Computed values

formula	system	method	remark	pre-reaction adsorption energy, negative for a bound state [eV]	E(product) − E(separated reactants) [eV]
Si(100)-(2×1), with one F on each dimer atom	etch step F2(g) → F (on a further Si) + F (on a further Si and a further Si), with the surface's Si-Si parted (the first reaction of F2 near the Si-Si dimer bond of (*Ge)2(*SiF)SiF; Ge in place of two of the site's Si neighbours), 1.18 nm² cell	r2SCAN+rVV10	not checked against measurements	-0.23	-5.91